- indium gallium zinc oxide in No. 160, substitutional antimony on the zinc site, ordered cell, defect charge +2, 1 unpaired e⁻, free-carrier scattering omitted, nd = 1e20 cm⁻³, isotropic average: PBEsol (partly with r2SCAN force constants) + T-matrix and Boltzmann transport (remark: the same calculation in r2SCAN missed its lab check on dopants that give free carriers; the defect's scattering is probably a little low; leaves out scattering by the defect's spin or reorientation; the real, disordered material conducts heat much less well; probably a little high, from the phonon mesh) κL reduction at 300 K 32 %, defect-induced thermal resistivity at 300 K 21 m K/kW
- cubic boron phosphide, titanium interstitial, defect charge +1, spin moment 3 μB, concentration 1·10²⁰ cm⁻³, neglecting scattering by free electrons and holes: HSE06 (partly with r2SCAN force constants) + T-matrix and Boltzmann transport (remark: the same calculation in r2SCAN missed its lab check on dopants that give free carriers; leaves out scattering by the defect's spin or reorientation) κL reduction at 300 K 63 %, defect-induced thermal resistivity at 300 K 3.2 m K/kW
- 3C-SiC in F-43m, Ga on C's site, charge +1, 2 unpaired electrons, no free-carrier scattering, 1e20 defects/cm³: HSE06 (partly with r2SCAN force constants) + T-matrix and Boltzmann transport (remark: the same calculation in r2SCAN missed its lab check on dopants that give free carriers; the defect's scattering is probably a little low; leaves out scattering by the defect's spin or reorientation; may not be converged in the phonon mesh; rough, as its electronic state depends on the k-points) κL reduction at 300 K 68 %, defect-induced thermal resistivity at 300 K 3.9 m K/kW
- beta-silicon nitride, substitutional aluminum on the silicon site, charge state 0, 1 unpaired electron, defect density 1e20 cm⁻³, isotropic average: r2SCAN + T-matrix and Boltzmann transport (remark: this method missed its lab check; leaves out scattering by the defect's spin or reorientation; this method makes the pure crystal's conductivity far too high; a defect's relative effect may be much too large; sensitive to a small gap between the defect's levels) κL reduction at 300 K 39 %
- monoclinic hafnia, substitutional magnesium on the hafnium site, charge state +1, 1 unpaired electron, free-carrier scattering neglected, defect concentration 1×10²⁰ cm⁻³, directionally averaged: r2SCAN + T-matrix and Boltzmann transport (remark: this method missed its lab check on dopants that give free carriers; the defect's scattering is probably a little low; leaves out scattering by the defect's spin or reorientation; the host's anharmonic force constants fit less well than usual; rough, as a distortion around the defect is nearly unstable) κL reduction at 300 K 34 %, defect-induced thermal resistivity at 300 K 39 m K/kW
- cubic gallium(III) arsenide, gold interstitial, +1 charge state, 1 × 10²⁰ defects per cm³, excluding phonon scattering by free carriers: r2SCAN + T-matrix and Boltzmann transport (remark: this method missed its lab check on dopants that give free carriers; the defect's scattering is probably a little low) κL reduction at 300 K 60 %, defect-induced thermal resistivity at 300 K 35 m K/kW
- zinc-blende Ge₀.₅Si₀.₅ in No. 216, substitutional cobalt on the germanium site, ordered cell, neutral defect with 1 unpaired spin, defect density 1e20 cm⁻³: r2SCAN + T-matrix and Boltzmann transport (remark: this method missed its lab check; leaves out scattering by the defect's spin or reorientation; rough, as its electronic state depends on the k-points; the real, disordered material conducts heat much less well) κL reduction at 300 K 74 %, defect-induced thermal resistivity at 300 K 23 m K/kW
- 2H-aluminum nitride, substitutional palladium on the aluminum site, defects of charge -3 at 1×10²⁰ cm⁻³, no scattering by free electrons or holes, mean over crystal directions: r2SCAN + T-matrix and Boltzmann transport (remark: this method missed its lab check on dopants that give free carriers; the defect's scattering is probably a little low) κL reduction at 300 K 73 %, defect-induced thermal resistivity at 300 K 8.0 m K/kW